## titanium trisulfide (TiS3) (P21/m), Ru at the Ti position (RuTi), site fraction 1/8
rVV10 results
substitutional energy: 3.89 eV

## WMoSTe3 (P3m1), Sb substituting for S (next to 3 Mo), 1 in 6
HSE06 results
remark: doubtful: it includes the strain energy of another functional's geometry
substitutional energy: 1.66 eV

## AgSn5Sb4 (Fmmm), In substituting for Sn (next to 1 Ag and 5 Sb), 1 in 15
PBEsol results
substitutional energy: 0.06 eV

## MgPb4S5 (C2/m), Sb substituting for Pb (site 1 of 2), 1 in 12
WC results
remark: doubtful: it includes the strain energy of another functional's geometry
substitutional energy: 1.28 eV

## RbAuTe (P63/mmc), I at the Te position (ITe), site fraction 1/8
TPSS results
remark: doubtful: it includes the strain energy of another functional's geometry
substitutional energy: 0.49 eV

## AgHg2InS4 (Cm), Sb at the Hg position (SbHg) (site 1 of 2), site fraction 1/8
PET-OMat-S (machine-learned potential) results
substitutional energy: 0.43 eV

## W3MoS3Se5 (Pm), Nb at the Mo position (NbMo), site fraction 1/4
MACE-MPA-0 (machine-learned potential) results
remark: doubtful: it includes the strain energy of another functional's geometry
substitutional energy: -0.47 eV

## Ta2AgF12 (P-1), O at the F position (OF) (site 4 of 6), site fraction 1/24
rVV10 results
substitutional energy: 2.61 eV

## Au7AgIn2Sb2 (C2/m), Ge at the Sb position (GeSb), site fraction 1/4
PET-OMat-S (machine-learned potential) results
substitutional energy: 0.24 eV

## platinum pernitride (PtN2) (Pa-3), Cr at the Pt position (CrPt), site fraction 1/8
LDA results
remark: doubtful: it includes the strain energy of another functional's geometry
substitutional energy: 0.01 eV

## ditantalum nitride (Ta2N) (P-31m), Sb at the Ta position (SbTa), site fraction 1/18
PBEsol results
substitutional energy: 4.14 eV

## Mg3TiZn8 (P3m1), In at the Mg position (InMg) (next to 4 Mg and 12 Zn), site fraction 1/9
MS1 results
remark: doubtful: it includes the strain energy of another functional's geometry
substitutional energy: 0.45 eV

## La2Au3ZnGa4 (P-4m2), Al at the Ga position (AlGa) (site 1 of 3), site fraction 1/16
PET-OMat-S (machine-learned potential) results
substitutional energy: -0.23 eV

## TiAgZnIn (P4mm), Cd at the In position (CdIn), site fraction 1/8
r2SCAN results
substitutional energy: 0.14 eV

## stannite copper cadmium tin selenide, Co at the Cu position (CoCu), site fraction 1/8
HSE06 results
remark: doubtful: it includes the strain energy of another functional's geometry
substitutional energy: 0.19 eV

## MgLa2SnO6 (R-3), Ba at the La position (BaLa), site fraction 1/6
HSE06 results
remark: doubtful: it includes the strain energy of another functional's geometry
substitutional energy: 4.82 eV

## L12 Pt3Sn, Ca at the Sn position (CaSn), site fraction 1/8
MACE-MPA-0 (machine-learned potential) results
substitutional energy: -0.93 eV

## Sc4Sb2AsTe (P2/m), Bi at the As position (BiAs), site fraction 1/4
rev-vdW-DF2 results
remark: doubtful: it includes the strain energy of another functional's geometry
substitutional energy: 1.40 eV

## Mg2SnZnO4 (Pm), Bi at the Sn position (BiSn), site fraction 1/4
PBEsol results
substitutional energy: 1.40 eV

## V2HfTa2C5 (R3m), B at the C position (B_C) (next to 3 Hf and 3 Ta), site fraction 1/20
PET-MAD-S 1.6 (machine-learned potential) results
substitutional energy: 0.70 eV

## TiNb3CN3 (Pm-3m), P at the C position (PC), site fraction 1/4
AM05 results
remark: doubtful: it includes the strain energy of another functional's geometry
substitutional energy: 2.18 eV

## In2GaP3 (R3), Si at the In position (SiIn) (site 2 of 2), site fraction 1/16
PBEsol results
remark: doubtful
substitutional energy: 0.65 eV

## AgGaSTe (I212121), Bi at the Te position (BiTe), site fraction 1/8
PBEsol results
substitutional energy: 1.25 eV

## RbLiCrO4 (P63), Pt at the Li position (PtLi), site fraction 1/6
LDA results
remark: doubtful: it includes the strain energy of another functional's geometry
substitutional energy: 5.38 eV